Relaxed structures from a DFT study of an O vacancy near the interface of Hf0.5Zr0.5O2/SiO2 on Si(001)

They can include metastable forms and reference structures, such as a clean host or a free molecule. Learned potentials proposed many of the starting structures, and made any amorphous part.

A periodic cell (H4Hf17O129Si122Zr16, charge +2), relaxed in r2SCAN:
288
Lattice="10.8885 0 0 0 10.8885 0 1.0861 -0.355 38.0228" pbc="T T T"
O 2.852 2.734 0.103
O 8.325 8.112 0.171
Si 4.03 3.86 0.286
Si 9.458 9.278 0.268
Si 1.595 1.736 0.411
Si 2.01 7.064 0.396
Si 4.11 9.393 0.417
Si 7.212 6.973 0.508
Si 7.515 1.809 0.571
Si 9.188 3.589 0.599
Si 2.834 0.061 1.614
Si 0.247 8.166 1.551
Si 8.486 0.031 1.72
Si 5.677 2.792 1.653
Si 3.037 5.471 1.727
Si 5.642 8.205 1.745
Si 0.11 2.776 1.847
Si 8.325 5.393 1.805
Si 4.278 1.39 2.982
Si 9.796 6.808 3.009
Si 1.539 9.547 3.008
Si 1.568 4.167 3.078
Si 4.354 6.815 3.135
Si 7.04 9.584 3.055
Si 9.794 1.309 3.196
Si 6.936 4.113 3.162
Si 5.64 0.043 4.395
Si 8.361 2.72 4.45
Si 2.94 2.754 4.386
Si 2.924 8.204 4.396
Si 8.415 8.183 4.38
Si 0.268 -0.032 4.503
Si 0.228 5.506 4.453
Si 5.661 5.481 4.541
Si 1.619 1.39 5.803
Si 6.994 1.379 5.797
Si 4.267 4.098 5.813
Si 9.745 4.109 5.789
Si 1.582 6.862 5.799
Si 7.071 6.852 5.817
Si 9.748 9.517 5.808
Si 4.296 9.559 5.778
Si 8.378 0.016 7.132
Si 0.23 2.75 7.15
Si 2.966 0.038 7.178
Si 5.652 2.752 7.157
Si 2.931 5.491 7.15
Si 8.408 5.471 7.181
Si 0.22 8.182 7.181
Si 5.678 8.208 7.153
Si 4.329 1.403 8.545
Si 9.735 1.382 8.497
Si 1.585 4.136 8.511
Si 7.018 4.104 8.522
Si 4.312 6.83 8.515
Si 1.583 9.552 8.524
Si 7.044 9.564 8.524
Si 9.757 6.833 8.559
Si 5.714 0.049 9.886
Si 11.075 0.008 9.863
Si 8.372 2.73 9.878
Si 2.969 2.803 9.87
Si 5.667 5.467 9.889
Si 11.125 5.473 9.898
Si 2.97 8.205 9.881
Si 8.385 8.205 9.91
Si 1.577 1.404 11.124
Si 9.727 4.108 11.211
Si 1.602 6.85 11.246
Si 4.367 9.573 11.22
Si 7.051 1.375 11.311
Si 4.337 4.125 11.305
Si 7.005 6.84 11.256
Si 9.723 9.57 11.307
Si 2.989 0.113 12.454
Si 11.084 2.692 12.491
Si 2.976 5.537 12.632
Si 8.389 5.483 12.582
Si 11.142 8.218 12.616
Si 8.354 0.001 12.749
Si 5.7 2.734 12.683
Si 5.689 8.224 12.653
Si 1.565 4.064 13.779
Si 1.686 9.651 13.817
Si 4.301 1.335 13.99
Si 9.805 1.372 14.004
Si 7.079 4.118 14.015
Si 9.769 6.845 13.954
Si 4.251 6.963 14.058
Si 7.001 9.524 14.193
Si 10.967 5.223 15.115
Si 0.593 0.256 15.233
Si 2.676 2.56 15.155
Si 5.904 5.779 15.192
Si 8.765 3.017 15.288
Si 3.264 8.786 15.307
Si 5.093 10.415 15.314
Si 8.243 7.866 15.448
O 1.615 1.442 15.738
O 9.874 4.146 15.78
O 7.08 6.771 15.758
H 0.859 5.862 16.204
O 3.179 3.401 16.467
O 5.189 5.296 16.576
O 11.176 10.309 16.635
H 5.386 -0.035 16.712
O 8.255 2.296 16.692
O 2.423 8.654 16.777
O 8.88 8.053 17.009
Si 1.26 9.442 17.607
Si 2.871 3.523 18.037
O 6.8 3.89 18.131
Si 5.548 4.899 18.068
O 10.152 5.938 18.106
Si 8.053 2.885 18.174
O 1.342 4.125 18.241
Si 9.808 7.503 18.186
O 11.128 8.392 18.388
O 2.957 2.031 18.651
O 9.505 3.482 18.676
O 4.122 4.391 18.689
O 1.997 10.381 18.715
Si 10.751 4.555 18.754
O 6.241 6.19 18.858
O 7.513 1.788 19.245
Si 2.239 0.885 19.511
O 8.751 7.485 19.724
O 6.864 10.087 19.708
O 0.777 1.504 19.896
Si 7.308 6.35 20.03
O 9.366 0.278 20.136
Si 7.761 0.504 20.154
O 10.92 4.885 20.339
O 7.967 5.067 20.724
O 3.074 0.641 20.875
Si 10.511 1.104 20.914
O 6.578 7.218 21.179
Si 9.259 8.069 21.329
O 10.559 8.903 21.273
Hf 6.201 9.36 21.393
O 7.316 0.57 21.731
O 9.963 2.436 21.739
O 3.724 5.834 21.704
O 4.101 3.152 21.82
Zr 9.701 4.497 21.751
O 1.856 7.778 21.957
O 4.427 8.435 22.016
O 11.066 0.302 22.219
O 9.407 6.706 22.238
O 8.032 8.818 22.161
Si 3.312 7.277 22.316
Si 4.395 4.564 22.493
O 5.184 -0.2 22.671
Hf 3.51 1.324 22.662
Zr 0.878 9.259 22.923
O 5.852 5.139 23.084
Zr 7.386 6.704 23.186
O 1.78 2.194 23.332
O 11.056 4.708 23.276
O 2.626 10.116 23.315
Hf 6.721 0.845 23.721
Hf 10.602 1.606 23.816
O 5.212 2.104 23.849
O 8.456 4.943 23.855
O 8.541 1.982 23.994
O 3.626 4.594 23.969
O 3.379 7.267 24.021
O 5.886 7.625 24.127
Zr 4.399 9.341 24.15
Hf 1.755 3.948 24.457
O 11.459 7.908 24.494
Zr 10.239 6.198 24.614
O 10.741 -0.112 24.725
O 8.564 7.489 24.726
O 6.298 10.139 24.89
Hf 4.989 5.958 25.032
O 3.775 0.452 25.175
Zr 7.659 3.496 25.155
O 11.058 2.914 25.344
O 1.202 5.608 25.503
O 6.769 1.611 25.747
O 5.735 4.064 25.666
Zr 4.626 2.24 25.975
O 2.72 3.011 26.014
Hf 2.076 7.392 25.964
O 3.675 8.787 26.03
O 6.647 6.231 26.297
O 3.676 6.043 26.482
O 9.648 6 26.496
O 8.649 9.717 26.528
Hf 8.247 7.57 26.779
Hf 10.525 10.488 26.764
O 1.484 0.758 26.947
O 1.208 9.107 26.857
Zr 6.846 10.609 26.877
O 8.046 3.723 27.02
Zr 3.043 10.459 26.985
O 9.942 1.477 27.185
Hf 0.942 2.662 27.324
O 4.84 0.665 27.443
O 6.518 8.727 27.624
Zr 6.475 4.866 27.902
O 5.072 3.258 28.024
O 1.837 6.915 28.037
O 9.9 7.846 28.073
O 10.412 3.948 28.255
O 7.395 1.007 28.354
O 2.32 3.743 28.409
Hf 8.903 2.489 28.55
Zr 3.216 5.553 28.558
O 7.954 6.134 28.558
Hf 9.896 5.854 28.832
O 5.159 6.277 28.849
O 2.737 9.672 28.932
O 10.582 10.326 28.89
Zr 11.632 8.519 29.032
Zr 5.668 1.731 29.303
O 0.914 1.863 29.401
O 7.251 3.425 29.481
Hf 5.755 8.245 29.467
O 5.429 10.39 29.765
O 3.735 1.454 29.914
O 11.05 6.902 30.161
Hf 2.366 2.925 30.315
O 9.294 1.901 30.41
O 2.956 5.058 30.444
O 7.338 8.105 30.476
Hf 3.592 10.303 30.587
Zr 10.875 0.455 30.68
O 9.499 4.692 30.772
O 4.355 8.386 30.915
O 11.744 9.341 30.957
O 5.787 2.529 31.313
Zr 7.871 3.259 31.534
O 1.961 0.85 31.653
O 1.008 3.687 31.671
Si 10.535 4.502 31.999
Si 7.679 8.369 32.041
O 3.443 3.321 32.182
O 7.037 4.967 32.159
O 2.365 7.192 32.338
O 9.146 7.815 32.281
Hf 11.137 7.85 32.253
O 9.847 0.082 32.362
O 7.444 9.929 32.358
Si 4.804 2.579 32.619
Zr 2.48 5.161 32.59
O 7.743 1.668 32.682
O 11.191 5.8 32.69
O 3.193 9.815 32.724
O 6.458 7.596 32.878
Si 8.366 0.219 33.012
O 4.271 1.075 32.955
Si 2.749 0.458 33.061
O 9.716 3.59 33.102
O 4.696 5.932 33.057
Hf 4.031 7.93 33.058
Si 6.343 5.939 33.221
O 5.429 3.311 33.926
O 11.166 8.717 34.011
O 1.921 0.761 34.372
O 2.399 5.217 34.526
O 8.211 0.048 34.624
O 7.166 5.824 34.612
Si 9.962 3.429 34.785
O 3.376 7.627 34.888
O 11.491 2.866 35.092
O 8.759 2.495 35.275
O 9.623 4.906 35.325
O 9.233 7.465 35.309
O 3.467 2.542 35.369
Si 1.941 1.945 35.511
Si 5.095 2.799 35.472
Si 10.719 8.152 35.462
Si 7.788 1.237 35.648
O 6.176 1.567 35.599
Si 8.477 6.053 35.573
Si 2.409 6.475 35.562
O 11.789 6.991 35.811
O 5.429 3.821 36.689
O 10.789 9.246 36.678
O 1.858 1.272 36.974
O 2.857 5.913 37.005
O 8.166 0.803 37.138
O 7.879 5.981 37.072
H 5.842 9.608 37.225
H 10.743 3.645 37.278
O 4.115 7.901 37.95

A periodic cell (H4Hf17O129Si122Zr16, charge +2), relaxed in r2SCAN:
288
Lattice="10.8885 0 0 0 10.8885 0 1.0861 -0.355 38.0228" pbc="T T T"
O 2.845 2.753 0.193
Si 9.461 9.284 0.242
Si 4.028 3.873 0.266
O 8.316 8.134 0.252
Si 1.583 1.746 0.396
Si 2.009 7.056 0.353
Si 4.111 9.407 0.401
Si 7.514 1.814 0.54
Si 7.206 6.974 0.482
Si 9.19 3.598 0.582
Si 2.829 0.067 1.615
Si 0.245 8.158 1.551
Si 8.48 0.038 1.719
Si 5.676 2.793 1.657
Si 3.025 5.475 1.733
Si 5.633 8.207 1.743
Si 8.316 5.389 1.805
Si 0.092 2.777 1.857
Si 4.269 1.393 2.968
Si 9.786 6.806 2.99
Si 1.528 9.547 2.991
Si 7.033 9.584 3.036
Si 1.557 4.166 3.061
Si 4.338 6.821 3.123
Si 9.775 1.311 3.193
Si 6.924 4.115 3.156
Si 5.626 0.04 4.391
Si 2.924 2.748 4.389
Si 2.906 8.205 4.399
Si 8.4 8.176 4.38
Si 0.25 -0.042 4.5
Si 8.342 2.72 4.459
Si 0.207 5.496 4.451
Si 5.636 5.477 4.542
Si 1.595 1.382 5.791
Si 6.973 1.372 5.788
Si 4.244 4.093 5.806
Si 9.726 4.103 5.783
Si 7.048 6.846 5.805
Si 1.562 6.853 5.783
Si 9.729 9.509 5.798
Si 4.28 9.557 5.765
Si 8.353 0.004 7.134
Si 2.94 0.026 7.177
Si 0.203 2.736 7.154
Si 5.625 2.738 7.158
Si 2.9 5.48 7.156
Si 8.38 5.459 7.182
Si 5.651 8.2 7.156
Si 11.084 8.167 7.179
Si 4.3 1.386 8.535
Si 9.701 1.371 8.491
Si 1.549 4.124 8.505
Si 6.985 4.092 8.51
Si 4.285 6.818 8.506
Si 9.73 6.818 8.546
Si 1.559 9.536 8.508
Si 7.015 9.552 8.517
Si 5.679 0.031 9.896
Si 11.04 -0.017 9.855
Si 8.327 2.715 9.884
Si 2.941 2.791 9.862
Si 5.636 5.452 9.895
Si 11.08 5.451 9.91
Si 2.936 8.188 9.884
Si 8.351 8.179 9.905
Si 1.546 1.385 11.086
Si 9.657 4.1 11.218
Si 1.569 6.827 11.234
Si 4.346 9.534 11.218
Si 7.003 1.367 11.313
Si 4.303 4.105 11.297
Si 6.977 6.819 11.252
Si 9.684 9.541 11.285
Si 2.958 0.1 12.432
Si 11.035 2.659 12.459
Si 2.944 5.514 12.633
Si 8.317 5.465 12.642
Si 11.085 8.172 12.608
Si 8.302 -0.039 12.726
Si 5.658 2.736 12.71
Si 5.666 8.178 12.676
Si 1.494 4.052 13.72
Si 1.657 9.607 13.738
Si 9.759 1.325 13.937
Si 4.254 1.319 13.978
Si 9.72 6.825 13.98
Si 6.984 4.123 14.091
Si 4.234 6.905 14.074
Si 6.975 9.491 14.191
Si 2.576 2.537 15.107
Si 10.928 5.185 15.131
Si 0.534 0.174 15.177
Si 8.711 2.954 15.249
Si 3.247 8.756 15.233
Si 5.064 10.404 15.291
Si 5.813 5.769 15.416
Si 8.224 7.863 15.521
O 1.528 1.389 15.615
O 9.836 4.072 15.691
O 7.041 6.776 15.764
H 0.849 5.794 16.205
O 2.962 3.406 16.41
O 11.154 10.186 16.524
O 8.169 2.169 16.561
H 5.348 -0.063 16.69
O 2.422 8.568 16.65
O 5.096 5.487 16.84
O 8.864 8.121 17
Si 1.241 9.31 17.517
O 6.44 3.57 17.836
Si 2.53 3.391 17.986
O 9.97 5.917 17.966
Si 7.812 2.731 18.053
O 1.01 3.988 18.136
Si 5.277 4.636 18.215
Si 9.742 7.501 18.244
O 11.191 8.218 18.23
O 2.647 1.87 18.477
O 9.169 3.496 18.532
O 1.966 10.241 18.596
O 3.776 4.192 18.657
Si 10.44 4.525 18.692
O 7.382 1.541 19.018
Si 2.068 0.726 19.452
O 5.875 5.441 19.468
O 8.99 7.745 19.671
O 0.579 1.253 19.835
O 6.667 10.083 19.976
O 10.622 4.836 20.249
Si 7.541 0.542 20.276
O 9.147 0.259 20.377
O 2.957 0.469 20.756
Si 10.404 1.033 21.013
Si 6.218 5.167 21.054
O 7.676 4.48 21.31
Si 9.211 8.03 21.27
Hf 6.01 8.827 21.339
O 6.41 6.729 21.542
O 3.598 2.974 21.634
O 10.416 8.975 21.571
O 7.142 1.194 21.686
O 3.261 5.699 21.681
O 10.045 2.433 21.816
Zr 9.652 4.475 21.894
O 4.17 8.211 21.914
Si 4.192 4.391 22.079
O 9.331 6.624 22.127
O 7.883 8.647 22.079
O 1.59 7.684 22.169
O 11.084 0.319 22.305
Si 3.048 7.139 22.388
Hf 3.309 1.169 22.569
O 5.43 10.301 22.599
Zr 0.783 9.278 23.106
O 11.281 4.783 23.214
O 2.654 10.052 23.245
O 1.76 2.101 23.426
Zr 7.57 6.683 23.397
Hf 6.697 0.821 23.593
O 5.023 1.901 23.634
O 3.865 4.472 23.772
O 6.455 5.015 23.831
Hf 10.565 1.63 23.889
O 8.531 2.005 24.025
O 8.859 4.924 24.004
O 3.348 7.147 24.069
O 5.86 7.622 24.104
Zr 4.423 9.244 24.153
Hf 1.886 3.964 24.337
O 11.525 7.903 24.702
O 10.774 -0.135 24.768
Zr 10.423 6.125 24.756
O 8.745 7.534 24.828
O 6.264 10.152 24.934
Hf 5.024 5.906 25
Zr 7.541 3.622 25.064
O 3.725 0.317 25.163
O 11.115 3.007 25.308
O 6.669 1.674 25.582
O 1.354 5.529 25.558
Zr 4.571 2.181 25.727
O 2.749 3.031 25.974
O 5.606 4.017 25.958
Hf 2.168 7.36 26.079
O 3.73 8.756 26.08
O 6.716 6.284 26.323
O 3.759 6.011 26.543
O 9.787 6.033 26.636
O 8.677 9.791 26.552
Zr 6.871 -0.222 26.816
Hf 8.313 7.618 26.835
Hf 10.578 10.488 26.809
O 1.294 9.142 26.939
O 1.521 0.796 26.976
O 8.02 3.767 26.966
Zr 3.076 10.477 26.992
O 9.98 1.497 27.151
Hf 0.964 2.718 27.253
O 4.774 0.908 27.406
O 6.579 8.807 27.63
Zr 6.509 4.949 27.922
O 1.91 6.894 28.113
O 9.966 7.935 28.109
O 7.324 1.153 28.259
O 10.417 3.955 28.261
O 2.271 3.774 28.413
Hf 8.904 2.538 28.465
O 4.921 3.691 28.509
Zr 3.375 5.493 28.565
O 8.028 6.195 28.593
Hf 9.962 5.888 28.813
O 5.221 6.434 28.897
O 10.632 10.357 28.92
O 2.794 9.689 28.98
Zr 11.716 8.537 29.056
Zr 5.629 1.911 29.248
O 0.923 1.889 29.442
O 7.306 3.489 29.474
Hf 5.812 8.342 29.462
O 5.435 10.458 29.703
O 3.756 1.502 29.963
O 11.07 6.945 30.21
Hf 2.376 2.961 30.292
O 9.264 1.898 30.363
O 2.93 5.105 30.468
O 7.407 8.189 30.475
Hf 3.647 10.362 30.595
Zr 10.891 0.5 30.662
O 9.547 4.69 30.811
O 4.458 8.474 30.994
O 0.894 9.377 30.985
O 5.85 2.526 31.329
Zr 7.922 3.263 31.481
O 1.988 0.877 31.684
O 1.054 3.697 31.725
Si 10.582 4.52 32.026
Si 7.718 8.424 32.039
O 3.498 3.368 32.174
O 7.088 4.973 32.169
Hf 11.162 7.871 32.213
O 2.402 7.231 32.346
O 9.176 7.871 32.335
O 9.887 0.128 32.392
O 7.464 9.979 32.388
Zr 2.517 5.193 32.545
Si 4.842 2.607 32.601
O 11.227 5.825 32.717
O 7.799 1.732 32.75
O 3.233 9.851 32.783
O 6.511 7.624 32.878
Si 8.406 0.266 33.01
O 4.291 1.129 33.016
Hf 4.074 7.97 33.029
Si 2.774 0.488 33.071
O 9.774 3.609 33.149
O 4.74 5.964 33.059
Si 6.386 5.97 33.189
O 5.447 3.342 33.936
O 11.225 8.722 34.023
O 1.946 0.792 34.397
O 2.427 5.22 34.526
O 8.252 0.072 34.64
O 7.197 5.849 34.61
Si 9.992 3.453 34.794
O 3.426 7.646 34.916
O 11.514 2.898 35.166
O 8.808 2.524 35.361
O 3.492 2.561 35.448
Si 5.117 2.82 35.447
O 9.654 4.921 35.38
O 9.274 7.48 35.363
Si 10.773 8.151 35.44
Si 1.962 1.973 35.506
Si 8.503 6.068 35.547
Si 2.453 6.487 35.52
Si 7.815 1.263 35.628
O 6.205 1.603 35.635
O 11.843 7.016 35.876
O 5.435 3.831 36.707
O 10.801 9.251 36.689
O 1.862 1.288 36.99
O 2.891 5.9 36.993
O 8.153 0.796 37.144
O 7.885 5.999 37.065
H 5.843 9.621 37.214
H 10.788 3.691 37.297
O 4.108 7.915 37.989

A periodic cell (H4Hf17O129Si122Zr16, charge +1, net moment 1 μB), relaxed in r2SCAN:
288
Lattice="10.8885 0 0 0 10.8885 0 1.0861 -0.355 38.0228" pbc="T T T"
O 2.857 2.733 0.127
O 8.325 8.115 0.187
Si 4.035 3.86 0.287
Si 9.464 9.277 0.258
Si 1.594 1.738 0.412
Si 2.012 7.06 0.378
Si 4.112 9.395 0.421
Si 7.211 6.974 0.504
Si 7.518 1.809 0.565
Si 9.191 3.59 0.601
Si 0.251 8.162 1.543
Si 2.835 0.061 1.616
Si 8.491 0.031 1.715
Si 5.682 2.791 1.654
Si 3.036 5.472 1.723
Si 5.643 8.205 1.748
Si 8.323 5.394 1.805
Si 0.111 2.776 1.852
Si 4.281 1.389 2.983
Si 9.798 6.808 3.006
Si 1.54 9.543 3.006
Si 1.571 4.168 3.078
Si 4.352 6.814 3.135
Si 7.044 9.585 3.054
Si 9.793 1.307 3.197
Si 6.938 4.112 3.164
Si 5.642 0.041 4.396
Si 2.943 2.753 4.387
Si 2.925 8.202 4.398
Si 8.418 8.182 4.38
Si 0.269 -0.035 4.502
Si 8.362 2.719 4.452
Si 0.229 5.505 4.453
Si 5.66 5.48 4.541
Si 1.62 1.388 5.803
Si 6.995 1.378 5.8
Si 4.269 4.097 5.815
Si 9.747 4.107 5.791
Si 1.583 6.86 5.802
Si 7.072 6.85 5.817
Si 9.749 9.515 5.81
Si 4.298 9.557 5.779
Si 8.379 0.014 7.135
Si 2.966 0.036 7.18
Si 0.232 2.747 7.152
Si 5.654 2.75 7.16
Si 2.932 5.489 7.154
Si 8.408 5.469 7.183
Si 0.221 8.18 7.184
Si 5.679 8.206 7.155
Si 4.33 1.401 8.548
Si 9.736 1.38 8.502
Si 1.586 4.133 8.514
Si 7.019 4.101 8.526
Si 4.313 6.827 8.519
Si 1.585 9.549 8.528
Si 7.045 9.561 8.527
Si 9.758 6.83 8.562
Si 5.714 0.046 9.889
Si 11.075 0.004 9.867
Si 8.373 2.728 9.884
Si 2.97 2.801 9.873
Si 5.668 5.465 9.895
Si 11.125 5.47 9.901
Si 2.97 8.202 9.886
Si 8.385 8.201 9.915
Si 1.579 1.401 11.127
Si 9.729 4.106 11.218
Si 4.369 9.57 11.225
Si 7.05 1.371 11.316
Si 4.338 4.122 11.31
Si 1.601 6.845 11.251
Si 7.007 6.836 11.264
Si 9.723 9.566 11.311
Si 2.99 0.109 12.459
Si 11.089 2.688 12.496
Si 2.976 5.533 12.638
Si 8.389 5.479 12.592
Si 11.139 8.212 12.621
Si 5.699 2.729 12.69
Si 5.689 8.221 12.661
Si 8.351 -0.005 12.754
Si 1.569 4.058 13.788
Si 1.684 9.646 13.818
Si 4.298 1.331 13.998
Si 9.805 1.367 14.001
Si 7.078 4.111 14.023
Si 9.768 6.844 13.966
Si 4.248 6.962 14.063
Si 7.002 9.516 14.206
Si 10.97 5.22 15.121
Si 0.585 0.244 15.235
Si 2.673 2.553 15.171
Si 5.896 5.772 15.198
Si 8.767 3.005 15.294
Si 3.255 8.783 15.319
Si 5.09 10.411 15.321
Si 8.245 7.86 15.473
O 1.608 1.43 15.732
O 9.875 4.139 15.767
O 7.075 6.765 15.75
H 0.866 5.857 16.206
O 3.173 3.379 16.486
O 5.17 5.291 16.57
O 11.162 10.294 16.626
H 5.386 -0.034 16.715
O 8.273 2.269 16.686
O 2.408 8.651 16.776
O 8.868 8.045 17.027
Si 1.244 9.439 17.619
Si 2.859 3.511 18.061
O 6.781 3.847 18.076
Si 5.549 4.878 18.06
O 10.151 5.936 18.094
Si 8.049 2.862 18.172
O 1.33 4.12 18.236
Si 9.79 7.495 18.221
O 11.113 8.39 18.391
O 2.943 2.024 18.678
O 9.49 3.486 18.661
O 4.121 4.382 18.688
O 1.984 10.388 18.706
Si 10.741 4.556 18.769
O 6.28 6.154 18.821
O 7.496 1.772 19.231
Si 2.222 0.876 19.544
O 8.751 7.475 19.731
O 6.841 10.092 19.736
O 0.757 1.495 19.907
Si 7.298 6.352 20.034
O 9.345 0.297 20.148
Si 7.737 0.508 20.182
O 10.913 4.893 20.337
O 7.965 5.096 20.766
O 3.043 0.602 20.899
Si 10.492 1.11 20.937
O 6.505 7.225 21.121
O 10.531 8.926 21.276
Si 9.25 8.065 21.366
Hf 6.168 9.306 21.403
O 7.307 0.628 21.747
O 3.629 5.808 21.683
O 9.966 2.451 21.758
O 3.997 3.114 21.804
Zr 9.722 4.511 21.801
O 1.799 7.768 21.964
O 4.361 8.419 21.97
O 11.042 0.304 22.238
O 8.005 8.807 22.153
O 9.45 6.709 22.267
Si 3.258 7.26 22.303
Si 4.321 4.532 22.451
Hf 3.476 1.285 22.707
O 5.177 10.656 22.676
Zr 0.855 9.257 22.94
O 5.794 5.086 22.97
Zr 7.364 6.606 23.163
O 11.135 4.75 23.256
O 2.607 10.098 23.324
O 1.754 2.17 23.372
Hf 6.705 0.85 23.722
Hf 10.577 1.598 23.843
O 5.188 2.104 23.825
O 8.568 4.856 23.791
O 8.528 1.963 24.008
O 3.609 4.582 23.958
O 3.356 7.251 24.007
O 5.851 7.668 24.049
Zr 4.411 9.294 24.134
Hf 1.755 3.95 24.462
O 11.457 7.897 24.512
Zr 10.245 6.195 24.624
O 10.732 -0.131 24.736
O 8.545 7.431 24.747
O 6.282 10.147 24.907
Hf 5.058 5.952 24.951
Zr 7.646 3.537 25.135
O 3.749 0.488 25.156
O 11.03 2.93 25.35
O 1.201 5.595 25.54
O 6.748 1.63 25.742
O 5.728 4.078 25.652
Zr 4.622 2.265 25.958
O 2.706 3.009 26.032
Hf 2.11 7.372 25.959
O 3.68 8.802 26.019
O 6.604 6.298 26.405
O 9.647 5.992 26.522
O 3.724 6.052 26.469
O 8.638 9.718 26.524
Hf 8.238 7.57 26.775
Hf 10.521 10.465 26.768
O 1.463 0.756 26.947
O 1.224 9.103 26.856
Zr 6.839 10.625 26.864
O 8.023 3.741 27.021
Zr 3.041 10.478 26.951
O 9.928 1.46 27.19
Hf 0.928 2.661 27.313
O 4.821 0.702 27.438
O 6.509 8.765 27.644
Zr 6.474 4.913 27.909
O 5.042 3.322 28.044
O 1.866 6.909 28.04
O 9.929 7.862 28.055
O 10.4 3.94 28.257
O 7.372 1.026 28.352
O 2.289 3.75 28.409
Hf 8.883 2.499 28.525
Zr 3.248 5.536 28.509
O 7.977 6.14 28.597
Hf 9.913 5.864 28.802
O 5.154 6.307 28.899
O 2.752 9.684 28.917
O 10.589 10.322 28.896
Zr 11.659 8.52 29.018
Zr 5.654 1.764 29.288
O 0.915 1.862 29.409
O 7.241 3.425 29.493
Hf 5.744 8.27 29.465
O 5.413 10.419 29.773
O 3.728 1.477 29.926
O 11.054 6.917 30.161
Hf 2.362 2.943 30.305
O 9.286 1.902 30.396
O 2.962 5.061 30.428
O 7.336 8.135 30.471
Hf 3.576 10.324 30.578
Zr 10.873 0.465 30.662
O 9.502 4.69 30.782
O 4.358 8.417 30.938
O 0.887 9.353 30.951
O 5.792 2.528 31.324
Zr 7.876 3.262 31.514
O 1.959 0.863 31.665
O 1.015 3.701 31.679
Si 10.54 4.513 32.003
Si 7.681 8.39 32.031
O 3.448 3.338 32.184
O 7.049 4.971 32.165
Hf 11.141 7.862 32.224
O 2.369 7.209 32.33
O 9.15 7.841 32.277
O 9.855 0.085 32.363
O 7.443 9.947 32.366
Si 4.804 2.591 32.619
Zr 2.486 5.178 32.555
O 7.762 1.688 32.7
O 11.193 5.816 32.687
O 3.194 9.832 32.743
O 6.47 7.609 32.876
Si 8.377 0.233 33.007
O 4.266 1.097 32.987
O 4.704 5.948 33.05
Hf 4.036 7.949 33.039
Si 2.747 0.472 33.066
O 9.736 3.599 33.119
Si 6.35 5.953 33.211
O 5.427 3.325 33.933
O 11.176 8.714 34.004
O 1.919 0.775 34.383
O 2.406 5.221 34.507
O 8.225 0.058 34.626
O 7.167 5.837 34.613
Si 9.97 3.44 34.787
O 3.382 7.637 34.886
O 11.497 2.881 35.12
O 8.775 2.504 35.298
O 9.625 4.913 35.342
O 9.239 7.471 35.319
O 3.472 2.55 35.398
Si 10.731 8.149 35.448
Si 1.945 1.955 35.515
Si 5.101 2.807 35.468
Si 2.419 6.477 35.537
Si 7.797 1.246 35.642
O 6.186 1.579 35.606
Si 8.477 6.06 35.567
O 11.798 6.991 35.818
O 5.433 3.822 36.698
O 10.794 9.242 36.676
O 1.86 1.278 36.984
O 2.868 5.914 36.99
O 8.165 0.803 37.139
O 7.876 5.99 37.071
H 5.849 9.614 37.234
H 10.756 3.656 37.289
O 4.119 7.903 37.956
